DFT results

When Pt2Ag3 (I4/mmm) is calculated with GGA-PBEsol, the density of states N(E) averaged over approximately EF ± 0.2 eV is 0.497 states/eV per atom. We ran PET-OMAD-S (machine-learned potential) on the (110) surface of CaAuAgIn (F-43m) (9.8 Å film) and found that its γ_surf is 0.65 J/m². When the (11-20) surface plane of BaGeIrO6 (P312) (5.1 Å thick film) is calculated with HSE06 (remark: not the ground state), the ionisation energy is 7.37 eV. We ran r²SCAN on NiTl6 (P4/mmm) (remark: doubtful: the k-mesh, or the interpolation on it, may be too coarse) and found that its lattice parameter a is 4.635 Å and its unit-cell edge length c is 8.716 Å.